DFT results

We ran DFT-r2SCAN on Sr$_{6}$Cr$_{9}$O$_{2}$S$_{22}$ (No. 148) and found that its magnetic moment is 0.51 Bohr magnetons per atom. We ran r2SCAN+U on Na$_{3}$NiOs$_{2}$O$_{9}$ (sodium nickel osmium oxide) (No. 164) and found that its magnetic moment is 0.00 Bohr magnetons per atom. When W3CrB3 (Cmcm) is calculated with DFT-r2SCAN, the magnetic moment is 0.00 Bohr magnetons per atom. We ran DFT-r2SCAN on Sc4MgHf2 (R-3m) and found that its magnetic moment is 0.00 Bohr magnetons per atom. We ran r2SCAN+U on Ba2Cu2FeF12 (P-1) and found that its magnetic moment is 0.00 Bohr magnetons per atom. We ran DFT-r2SCAN on Mo$_{6}$Fe$_{3}$PtN$_{2}$ (molybdenum iron platinum nitride) (No. 4) and found that its magnetic moment is 0.65 Bohr magnetons per atom. We ran DFT-r2SCAN on HfZr3Fe8 (R3m) and found that its magnetic moment is 1.20 Bohr magnetons per atom. When C2H4CuN8O2 (P-1) is calculated with r2SCAN+rVV10, the magnetic moment is 0.06 Bohr magnetons per atom. We ran r2SCAN+U+rVV10 on RbKMnCl6 (P312) and found that its magnetic moment is 0.33 Bohr magnetons per atom. We ran DFT-r2SCAN on V2RhPt (P4/mmm) and found that its magnetic moment is 0.00 Bohr magnetons per atom. We ran DFT-r2SCAN on intermetallic CaY$_{3}$Ru (No. 12) and found that its magnetic moment is 0.16 Bohr magnetons per atom. We ran DFT-r2SCAN on Sc4Ir3In (P4/mmm) and found that its magnetic moment is 0.01 Bohr magnetons per atom.